Computed values

Q: What does PBEsol give for InScLa2O6 (space group No. 14)?
A: The shortest distance between two atoms is 2.082 Å.

Q: What does PBE give for neutral Ge_i in GST (space group No. 8) (36-site supercell)?
A: The largest shift of a host atom is 0.228 Å.